First-principles data

With RPBE//rev-vdW-DF2, we obtain for an adlayer of CO on Ru(0001) (1.02 nm² cell) (remark: a forced packing, past saturation) a mean adsorption energy per adsorbate (negative if bound) (17.7 per nm²) of -0.16 eV.